| Crystal | Space group | Case | Method | Remark | Surface energy [J/m²] |
|---|---|---|---|---|---|
| HInO2 | Pmn21 | (100) surface plane, 9.9 Å thin film | revPBE | doubtful: it includes the strain energy of another functional's geometry | 1.02 |
| ordered Mg0.5Cd0.5Se | I-42d | (110) surface plane, 8.5 Å thin film | MACE-MPA-0 (machine-learned potential) | - | 0.35 |
| ordered Sn0.5Ge0.5Te | Cm | (010) surface plane, 4.3 Å thin film | DFT (PBEsol) | - | 0.27 |
| Ga2GeSiO7 | Cm | (010) surface plane, 4.1 Å thin film | PET-OMAD-S (machine-learned potential) | - | 1.70 |